Calculated properties

formula  symmetry  case  method  remark  result  expt.
CuSO4  Pnma  -  DFT-HSE06  not the ground state  computed energy gap between occupied and unoccupied states 3.457 eV; largest local magnetic moment (spin contribution) 0.806 μ_B  ordered moment = 0.83 μB (for Cu, 4.2 K)
Mg3Zn4O7  No. 5  point defect O_i^{0}, 28-atom cell, from the pure elements  vdW-DF  doubtful: it includes the strain energy of another functional's geometry  formation energy 1.98 eV  -
IrCo2Ni2Al5  P4mm  (110) surface, 8.2 Å film  DFT-HSE06  doubtful: it includes the strain energy of another functional's geometry  surface formation energy 1.96 J/m²  -
(010)-oriented Ba3Al2Ge4 surface  No. 12  8.7 Å film  PET-MAD-S 1.6+D3(BJ) (machine-learned potential)  -  surface formation energy 0.95 J/m²  -
CaFe4Al8  No. 12  point defect B_i^{0}, 26-atom cell  PBEsol+DMFT  -  max. long-lived d moment (PM state) 1.012 μ_B; maximum instantaneous local moment of a d shell 1.910 μ_B  -
(001)-oriented Ba2Sr3Ca4 surface  No. 12  8.6 Å film  HISS+SOC  -  computed band-gap energy 0.00 eV  -
YSI  -  sheet  DFT-PBEsol  -  computed max. energy gap near EF 2.666 eV; computed energy gap between occupied and unoccupied states 2.666 eV  -
Ta2W5MoN8  No. 1  point defect Cl_N (site 8 of 8), 1 in 16  DFT-PBEsol  -  density of states within about 0.4 eV of the Fermi energy 0.439 states/eV per atom  -